[RPBE] Pd₇B₃ (palladium boride) [No. 186], (101̄0) slab (remark: on (10−10), next to Pd): activation barrier E_a for dissociating gaseous O₂ on the surface, calculated with the RPBE functional = 0.04 eV
[RPBE] intermetallic MgAg₆Zn₆ [No. 148], (134̄1) slab (remark: on (13−41)): activation barrier E_a for dissociating gaseous O₂ on the surface, calculated with the RPBE functional = 0.00 eV
[RPBE] Ca₂Pt₉Ge₃ (calcium platinum germanide) [No. 15], (100) slab (remark: on (100), with the saddle 1.21 eV below the gas): activation barrier E_a for dissociating gaseous O₂ on the surface, calculated with the RPBE functional = 0.00 eV
[RPBE] CuSe2 [Pnnm], (010) surface (remark: on (010), nearest to Se): activation barrier E_a for dissociating gaseous O₂ on the surface, calculated with the RPBE functional = 0.92 eV, O₂ dissociation TS energy (RPBE) = 0.919 eV
[RPBE] Cu3Ti-type Cu₃Sn, (001) slab (remark: on (001), nearest to Cu): activation barrier E_a for dissociating gaseous O₂ on the surface, calculated with the RPBE functional = 0.12 eV, RPBE activation energy for O₂* dissociation = 0.03 eV, DFT-RPBE energy of side-by-side O₂ dissociation products = -2.28 eV
[RPBE] intermetallic YRhIn₅ [No. 123], (112) slab (remark: on (112)): activation barrier E_a for dissociating gaseous O₂ on the surface, calculated with the RPBE functional = 0.00 eV
[RPBE] Ca2Pt7InAs3 [I-4m2], (116) surface (remark: on (116)): activation barrier E_a for dissociating gaseous O₂ on the surface, calculated with the RPBE functional = 0.00 eV
[RPBE] Pd5B [P21/c], (-221) surface (remark: on (−221), next to Pd): activation barrier E_a for dissociating gaseous O₂ on the surface, calculated with the RPBE functional = 0.25 eV, RPBE activation energy for O₂* dissociation = 0.58 eV, O₂ dissociation TS energy (RPBE) = 0.25 eV, DFT-RPBE energy of side-by-side O₂ dissociation products = -1.13 eV
[RPBE] intermetallic Pd₄Ag₃ [No. 71], (017) slab (remark: on (017), next to Pd): activation barrier E_a for dissociating gaseous O₂ on the surface, calculated with the RPBE functional = 0.07 eV, RPBE activation energy for O₂* dissociation = 0.53 eV, O₂ dissociation TS energy (RPBE) = 0.074 eV
[RPBE] NiTe (nickel telluride) [No. 166], (0001) slab (remark: on (0001), nearest to Te): activation barrier E_a for dissociating gaseous O₂ on the surface, calculated with the RPBE functional = 1.44 eV, O₂ dissociation TS energy (RPBE) = 1.44 eV, DFT-RPBE energy of side-by-side O₂ dissociation products = 0.39 eV
[RPBE] Ca₃Cu₂Pb₂As₄ (calcium copper lead arsenide) [No. 164], (0001) slab (remark: on (0001), nearest to Pb): activation barrier E_a for dissociating gaseous O₂ on the surface, calculated with the RPBE functional = 0.65 eV